When monoclinic HfBaAsPO₈ (Cm, no. 8) (+0.8% equibiaxial strain in (100)) is calculated with HSE06 (remark: doubtful), the electron effective mass m* is 0.64 mₑ. When triclinic C₈H₈OS₂ (P1̄, no. 2) (+1.5% equibiaxial strain in (001), other strain components zero) is calculated with r2SCAN+D3(BJ)-ATM, the electron effective mass m* is 5.27 mₑ. When triclinic C₁₄H₁₂F₁₂I₂N₂ (P1̄, no. 2) (at 6 GPa) is calculated with rVV10 (remark: doubtful), the electron effective mass m* is 4.56 mₑ. We ran HSE06+D3 on monoclinic C₂₂H₁₄N₂ (P2₁/c, no. 14) (at 2 GPa) and found that its electron effective mass m* is 1.23 mₑ.